Computed values

We ran finite-field PBEsol on those unreacted N-H bonds that were held in place (2 per cell) around the step N-H* + HfCl4 → N-HfCl3* + HCl on alpha-cristobalite SiO2 (101) surface carrying 4.9 × 10¹⁴ NH2/cm² (1.6 nm² per periodic cell) (remark: not checked against measurements; one of several forms of this termination; each bond is taken as a local mode) and found that its total IR intensity of their stretching modes before the reaction step (electric field normal to the surface) is 9 km/mol.